Computed values

When gallium indium nitride (Ga<sub>5</sub>InN<sub>6</sub>) [Pmm2] is calculated with GFN1-xTB (tight binding), the bulk modulus B is 95 GPa.
When Pt2ZnAl2 [P-3m1] (at 8 GPa) is calculated with HSE06, the bulk modulus B is 194 GPa.
We ran MACE-MPA-0 (machine-learned potential) on ZrIr<sub>3</sub>Ge<sub>2</sub>Si<sub>2</sub> [Pm] and found that its bulk modulus B is 135 GPa.
When molybdenum chromium aluminum carbide (MoCr<sub>3</sub>Al<sub>2</sub>C<sub>2</sub>) [P3m1] is calculated with PBEsol, the bulk modulus B is 203 GPa.